{"compound": "Nb3Co2Al3", "space_group": "P-62m, no. 189", "system": "on the lattice of Nb3Co2In3", "method": "PBEsol+SOC", "N(E) within ~0.2 eV of EF [states/eV per atom]": 0.634, "maximum atom-resolved spin moment [μ_B]": 0.810, "maximum magnitude of the site-projected orbital moment [μ_B]": 0.044}
{"compound": "Sr2NiCu", "space_group": "R3m, no. 160", "method": "rSCAN", "N(E) within ~0.2 eV of EF [states/eV per atom]": 0.741}
{"compound": "TaWS3Te", "space_group": "P3m1, no. 156", "method": "rVV10", "N(E) within ~0.2 eV of EF [states/eV per atom]": 0.476, "isotropic shear modulus μ (Hill approximation) [GPa]": 30.04, "Young's modulus (Voigt–Reuss–Hill average) [GPa]": 76.17, "elastic stiffness coefficient c11 [GPa]": 178.9, "elastic stiffness coefficient c12 [GPa]": 46.50, "elastic stiffness coefficient c13 [GPa]": 13.06}
{"compound": "L12 Pt3In", "method": "HISS", "N(E) within ~0.2 eV of EF [states/eV per atom]": 0.535, "mean Fermi velocity ⟨vF⟩ [10⁵ m/s]": 5.300}
{"compound": "Mn3Pt2", "space_group": "P4/mmm", "system": "-2% uniaxial strain along [100]", "method": "WC", "remark": "not the ground state; doubtful", "N(E) within ~0.2 eV of EF [states/eV per atom]": 0.795, "spin polarization ratio near the Fermi energy [%]": 10.44, "maximum atom-resolved spin moment [μ_B]": 3.782}
{"compound": "SrCu2SiAs", "space_group": "I4mm, no. 107", "system": "on the lattice of SrPd2SiAs", "method": "optB88-vdW", "N(E) within ~0.2 eV of EF [states/eV per atom]": 0.268}
{"compound": "IrRh", "space_group": "I41/amd, no. 141", "method": "MS-B86bl", "N(E) within ~0.2 eV of EF [states/eV per atom]": 0.987, "mean Fermi velocity ⟨vF⟩ [10⁵ m/s]": 5.335}
{"compound": "Ca2Rh2Zn", "space_group": "Immm, no. 71", "method": "HISS", "remark": "doubtful: it relaxed to a cell whose proportions differ from the given one's by over 8%", "N(E) within ~0.2 eV of EF [states/eV per atom]": 0.211}
{"compound": "TaCu2Al", "space_group": "Fm-3m, no. 225", "method": "DFT-LDA", "remark": "doubtful", "N(E) within ~0.2 eV of EF [states/eV per atom]": 0.566}
{"compound": "ScRh2NiB", "space_group": "P4/mmm, no. 123", "method": "DFT (PBEsol)", "N(E) within ~0.2 eV of EF [states/eV per atom]": 0.062, "isotropic shear modulus μ (Hill approximation) [GPa]": 95.85, "Young's modulus (Voigt–Reuss–Hill average) [GPa]": 249.1, "elastic stiffness coefficient c11 [GPa]": 411.2, "elastic stiffness coefficient c12 [GPa]": 124.6, "elastic stiffness coefficient c13 [GPa]": 107.0}
{"compound": "MoSi2C3", "space_group": "P3m1, no. 156", "method": "vdW-DF", "N(E) within ~0.2 eV of EF [states/eV per atom]": 0.259}
{"compound": "Hf4PtCu", "space_group": "P4/mmm, no. 123", "method": "DFT (r2SCAN)", "N(E) within ~0.2 eV of EF [states/eV per atom]": 0.576}
{"compound": "SrIr2Ge2", "space_group": "I4/mmm, no. 139", "method": "PBEsol+SOC", "N(E) within ~0.2 eV of EF [states/eV per atom]": 0.270}
{"compound": "TaSi", "space_group": "I41md, no. 109", "system": "on the lattice of TaAs", "method": "hybrid DFT (HSE06)", "N(E) within ~0.2 eV of EF [states/eV per atom]": 0.668, "mean Fermi velocity ⟨vF⟩ [10⁵ m/s]": 2.835}
{"compound": "Cr3B4", "space_group": "Immm, no. 71", "method": "DFT-LDA", "N(E) within ~0.2 eV of EF [states/eV per atom]": 0.665}
{"compound": "alpha-Ti", "space_group": "P63/mmc", "system": "-1.2% biaxial strain in the (10-10) plane", "method": "DFT (PBEsol)", "N(E) within ~0.2 eV of EF [states/eV per atom]": 1.139, "mean Fermi velocity ⟨vF⟩ [10⁵ m/s]": 2.684, "E_strain [meV per atom]": 3.245, "average of the two in-plane principal stresses (tension taken as positive) [GPa]": -2.313}
{"compound": "NiPSe3", "space_group": "C2/m", "system": "+2.4% biaxial strain in the (001) plane", "method": "rVV10", "remark": "not the ground state", "N(E) within ~0.2 eV of EF [states/eV per atom]": 0.490, "spin polarization ratio near the Fermi energy [%]": 18.00, "maximum atom-resolved spin moment [μ_B]": 1.061, "E_strain [meV per atom]": 10.06, "average of the two in-plane principal stresses (tension taken as positive) [GPa]": 2.958}
{"compound": "TiMg2", "space_group": "P6/mmm", "method": "optB86b-vdW+SOC", "N(E) within ~0.2 eV of EF [states/eV per atom]": 1.361}
{"compound": "La2InCuSi2", "space_group": "P-6m2, no. 187", "method": "DFT-LDA", "N(E) within ~0.2 eV of EF [states/eV per atom]": 0.694}
{"compound": "NiAgGaAl", "space_group": "F-43m, no. 216", "method": "hybrid DFT (HSE06)", "N(E) within ~0.2 eV of EF [states/eV per atom]": 0.185, "mean Fermi velocity ⟨vF⟩ [10⁵ m/s]": 13.67}
{"compound": "TiSnTe4", "space_group": "P3m1", "system": "+0.75% biaxial strain in the (0001) plane", "method": "rVV10", "N(E) within ~0.2 eV of EF [states/eV per atom]": 0.676, "E_strain [meV per atom]": 0.642, "average of the two in-plane principal stresses (tension taken as positive) [GPa]": 0.421}
{"compound": "PdNi2AgCu2", "space_group": "Cmmm, no. 65", "method": "hybrid DFT (HSE06)", "N(E) within ~0.2 eV of EF [states/eV per atom]": 0.257, "spin polarization ratio near the Fermi energy [%]": -7.41, "maximum atom-resolved spin moment [μ_B]": 0.973}
{"compound": "TaW4Nb", "space_group": "P-3m1, no. 164", "method": "BLYP", "N(E) within ~0.2 eV of EF [states/eV per atom]": 0.465}
{"compound": "MgTi2Rh3", "space_group": "P4/mmm, no. 123", "method": "DFT (r2SCAN)", "N(E) within ~0.2 eV of EF [states/eV per atom]": 0.695, "direction-averaged Drude plasma frequency [eV]": 3.478, "intraband plasma energy for polarisation parallel to the basal plane [eV]": 4.014, "ωp ∥ c [eV]": 2.018, "product of resistivity and electron mean free path, averaged over directions [10⁻¹⁶ Ω m²]": 14.83, "in-plane ρλ product [10⁻¹⁶ Ω m²]": 11.09}